Simulation summary

clean anatase TiO2(101) surface, ordered monolayer of the carboxylic acid C13H10O2 (R-COOH → RCOO* + H*, R = biphenyl-4-yl, H* on a surface anion), 3.45 molecules per square nanometre, with 2 in the computational cell by BEEF-vdW on rev-vdW-DF2 geometries (remark: not checked against measurements; protons moved, so the layer isn't quite the equation's product) → reaction energy per molecule (from the uncoated surface and the gas, negative if favourable) -1.46 eV
bare α-Al2O3(0001), ordered monolayer of the phosphonic acid C12H27O3P (R-PO(OH)2 → RPO3H* + H*, R = dodecyl, H* on a surface anion), 5.11 molecules per nm², 1 per cell by r²SCAN+rVV10 on rev-vdW-DF2 geometries (remark: not checked against measurements; protons moved, so the layer isn't quite the equation's product; includes a rearrangement of the surface) → reaction energy per molecule (from the uncoated surface and the gas, negative if favourable) -4.62 eV
bare m-HfO2(001) surface, ordered monolayer of the thiol C10H5F17S (R-SH → RS* + H*, R = 1H,1H,2H,2H-perfluorodecyl, H* on a surface anion), 3.79 molecules per square nanometre, with 1 in the computational cell by optB88-vdW on rev-vdW-DF2 geometries (remark: not checked against measurements) → reaction energy per molecule (from the uncoated surface and the gas, negative if favourable) -2.71 eV
α-cristobalite SiO2(101) slab with a single-silanol surface coverage of 4.9 per nm², ordered monolayer of the silanetriol C6H7F9O3Si (O-H* + R-Si(OH)3 → O-Si(OH)2R* + H2O, R = 1H,1H,2H,2H-perfluorohexyl), 2.45 molecules per square nanometre, with 1 in the computational cell by rev-vdW-DF2 (remark: not checked against measurements; the silanes aren't cross-linked) → reaction energy per molecule (from the uncoated surface and the gas, negative if favourable) -1.17 eV, reaction energy per area (from the uncoated surface and the gas, negative if favourable) -2.9 eV/nm²
bare Mo(110), ordered monolayer of the thiol C11H22S (R-SH → RS* + ½ H2, R = undec-10-enyl), 4.09 molecules per nm², 2 per cell by rev-vdW-DF2 (remark: not checked against measurements) → reaction energy per molecule (from the uncoated surface and the gas, negative if favourable) -3.33 eV, reaction energy per area (from the uncoated surface and the gas, negative if favourable) -13.6 eV/nm², work function of the uncoated surface 4.83 eV
adsorbate-free Ag(111) surface, ordered monolayer of the thiol C2H6S (R-SH → RS* + ½ H2, R = ethyl), 3.97 molecules per square nanometre, with 2 in the computational cell by optB88-vdW on rev-vdW-DF2 geometries (remark: not checked against measurements; without the metal adatoms that real thiolates bind) → reaction energy per molecule (from the uncoated surface and the gas, negative if favourable) -0.86 eV
bare W(110), ordered monolayer of the phosphonic acid C4H11O3P (R-PO(OH)2 → RPO3H* + ½ H2, R = butyl), 4.04 molecules per nm², 2 per cell by optB88-vdW on rev-vdW-DF2 geometries (remark: not checked against measurements) → reaction energy per molecule (from the uncoated surface and the gas, negative if favourable) -3.17 eV
adsorbate-free Cu(100) surface, ordered monolayer of the carboxylic acid C19H38O2 (R-COOH → RCOO* + ½ H2, R = octadecyl), 4.51 molecules per square nanometre, with 2 in the computational cell by optB88-vdW on rev-vdW-DF2 geometries (remark: not checked against measurements) → reaction energy per molecule (from the uncoated surface and the gas, negative if favourable) -3.14 eV